HSE06 hybrid DFT predicts that F on O's site next to Ge on Al's site in α-Al2O3 (R-3c) (charge -1, spin 1/2, about C1 symmetry, nucleus: O with 4 Al at 1.88 to 1.96 Å, 2.91 Å from the atom with the most spin) (remark: this charge is never the stable one) has a net p spin on the atom (in its PAW sphere) of 0.023 electrons.
HSE06 hybrid DFT gives Sc on Hf's site next to Sc on Hf's site in monoclinic HfO2 (P21/c) (charge -1, spin 1/2, about C1 symmetry, nucleus: O with 2 Sc at 2.14 to 2.17 Å and 1 Hf at 2.21 Å, with the most spin) (remark: this charge is never the stable one) a net p spin on the atom (in its PAW sphere) of 0.680 electrons.
HSE06 hybrid DFT gives a La dopant on a Zr site complexed with a vacant O site in monoclinic ZrO2 (#14) (charge 0, spin 1/2, on the O site with 3 Zr at a mean 2.09 Å, about C1 symmetry, nucleus: O with 3 Zr at 2.09 to 2.16 Å and 1 La at 3.13 Å, 4.63 Å from the atom with the most spin) a net p spin on the atom (in its PAW sphere) of 0.008 electrons.
HSE06 hybrid DFT predicts that Cr on Al's site in wurtzite AlN (P63mc) (charge -1, spin 2, about C3v symmetry, nucleus: N with 3 Al at 1.86 Å and 1 Cr at 2.03 Å, 2.03 Å from the atom with the most spin) has a net p spin on the atom (in its PAW sphere) of -0.007 electrons.
HSE06 hybrid DFT predicts that an Al dopant on a Ga site complexed with a Zn dopant on a Ga site in monoclinic Ga2O3 (charge +1, spin 1, on the Ga site with 4 O at a mean 1.84 Å and the Ga site with 6 O at a mean 2.00 Å, about C1 symmetry, nucleus: O with 1 Ga at 1.92 Å, 1 Al at 1.97 Å and 1 Zn at 2.02 Å, with the most spin) has a net p spin on the atom (in its PAW sphere) of 0.598 electrons.
HSE06 hybrid DFT predicts that Bi on Y's site in cubic Y2O3 (Ia-3) (charge -3, spin 1/2, on the Y site with 6 O at a mean 2.28 Å, about C1 symmetry, nucleus: O with 3 Y at 2.13 to 2.37 Å and 1 Bi at 2.41 Å, 2.41 Å from the atom with the most spin) (remark: this charge is never the stable one) has a net p spin on the atom (in its PAW sphere) of 0.044 electrons.
HSE06 hybrid DFT predicts that a La dopant on a Hf site complexed with a Ti dopant on a Hf site in HfZrO4 (#7) (polar orthorhombic phase, Hf and Zr in alternate (001) planes, charge 0, spin 1/2, about C1 symmetry, nucleus: O with 1 Ti at 1.86 Å, 1 Zr at 2.24 Å and 1 La at 2.60 Å, 2.23 Å from the atom with the most spin) (remark: a lower, rearranged state exists) has a net p spin on the atom (in its PAW sphere) of 0.305 electrons.